rhombohedral ordered Bi$_2$Sn$_{0.5}$Ge$_{1.5}$O$_7$ in R$\bar{3}$m, rhombohedral | SevenNet-l3i5+D3(BJ) (machine-learned potential) | G$_{Hill}$: 71.54 GPa | Young's modulus (Voigt–Reuss–Hill average): 190.0 GPa | highest zone-center phonon frequency of the computed cell: 689.1 1/cm | Poisson's ratio from the Hill-averaged bulk and shear moduli: 0.328 | longitudinal sound speed in the polycrystalline material: 5.767 km s⁻¹ | polycrystalline transverse sound velocity: 2.919 km s⁻¹
w-boron nitride, (11$\bar{2}$0)-oriented surface, film 3.8 angstroms in thickness | PBE | E$_{vac}$ − E$_{VBM}$: 6.2 eV